Calculated properties

1. Mg₂Sb₂Se₃S₃, 2D slab: PBE+D3 (remark: doubtful) IP 5.93 eV
2. GaNaTe₂ in I-42d: r2SCAN highest zone-center phonon frequency of the computed cell 215.4 1/cm